First-principles data

crystal & symmetry & theory & remark & net magnetization [Bohr magnetons per atom] \\
\hline
Na3MnO4 & Pmn21 & r2SCAN+U & the magnetic order is undecided & 0.25 \\